## Al4CoIr5, (110)-oriented slab, thickness ≈ 8 Å, Cu substituted for the outermost Co
PBEsol results
density of states N(E) averaged over approximately EF ± 0.2 eV: 0.669 states/eV per atom
spin polarization P close to the Fermi level: -10.13 %
maximum atom-resolved spin moment: 1.844 Bohr magnetons

## Sn2Pd8Pt(0 0 1) slab in Immm, film thickness 17.8 Å
r2SCAN results
density of states N(E) averaged over approximately EF ± 0.2 eV: 0.548 states/eV per atom

## La2NTe(0 0 1) slab in P4/nmm, film thickness 9.3 Å
HSE06 results
density of states N(E) averaged over approximately EF ± 0.2 eV: 0.366 states/eV per atom

## Al3NiRh2(1 1 0) slab in P4/mmm, film thickness 8.4 Å
HSE06 results
density of states N(E) averaged over approximately EF ± 0.2 eV: 0.308 states/eV per atom

## alpha′-Ag3In in Pm-3m
BEEF-vdW results
density of states N(E) averaged over approximately EF ± 0.2 eV: 0.324 states/eV per atom
average vF: 11.77 10⁵ m/s

## WTa4C5, (100)-oriented slab, t_film ≈ 14 Å, surface ∥ parent {211}_cubic, outermost Ta → V
HISS results
density of states N(E) averaged over approximately EF ± 0.2 eV: 0.226 states/eV per atom
spin polarization P close to the Fermi level: 8.38 %
maximum atom-resolved spin moment: 1.402 Bohr magnetons

## Ni4LaSi2(1 0 1) slab in I4/mcm, film thickness 10.3 Å
LDA results
density of states N(E) averaged over approximately EF ± 0.2 eV: 0.710 states/eV per atom

## Al8Mo2W(1 0 0) slab in C2/m, film thickness 9.0 Å
r2SCAN results
density of states N(E) averaged over approximately EF ± 0.2 eV: 0.538 states/eV per atom